formula & symmetry & case & functional & compression modulus [GPa] & experimental value \\
\hline
MgB2GeN4 & I-42m & - & PET-MAD-S 1.6 (machine-learned potential) & 252 & - \\
AuNb3Ta2 & Cmmm & - & r2SCAN meta-GGA & 192 & - \\
ZnMg2O3 & P-3m1 & - & rigid-ion Morse (force field) & 175 & - \\
D0a Ni3Ta & - & - & PET-OMat-S (machine-learned potential) & 223 & - \\
Sn6Pd5Au & P-3m1 & - & PET-OMat-S (machine-learned potential) & 94 & - \\
PoSbBr & P3m1 & - & rev-vdW-DF2 & 27 & - \\
TaLuN2 & P6_3/mmc & - & r2SCAN meta-GGA & 273 & - \\
Ni9MoAs2 & P4/mmm & - & MACE-MPA-0 (machine-learned potential) & 178 & - \\
germanium & P4_32_12 & - & SevenNet-0 (machine-learned potential) & 40 & bulk modulus = 76 GPa (Ge-III, st12, pressure derivative fixed at 5, compression) \\
IrTlS2 & P6_3/mmc & in the CsIrS2 lattice & r2SCAN meta-GGA & 48 & - \\
Al3Co2Ti3 & P-62m & - & HSE06 hybrid DFT & 154 & - \\
Ir2Mg4YSr & Amm2 & - & MACE-MPA-0 (machine-learned potential) & 57 & - \\
Sn3Ca & Pm-3m & - & r2SCAN meta-GGA & 49 & - \\
Y3CaLi2S6 & C2/m & - & DFT (PBEsol) & 62 & - \\
Li2CdGe & Fm-3m & - & DFT-LDA & 56 & - \\
Sc4NO3 & Pm-3m & - & GAM & 171 & - \\